DFT results

B1 gallium(III) nitride
functional: a search for surface states (r2SCAN)
calculated band gap of the surface at the semilocal level: 0.63 eV

pyrite-type zinc peroxide
functional: a search for surface states (r2SCAN)
calculated band gap of the surface at the semilocal level: 2.57 eV

tetragonal ordered Mg<sub>0.2</sub>Hg<sub>0.8</sub>S (#119)
functional: a search for surface states (r2SCAN+rVV10)
remark: may differ on a face or cut of like energy; a narrow gap among heavy atoms, without spin-orbit coupling
calculated band gap of the surface at the semilocal level: 0.37 eV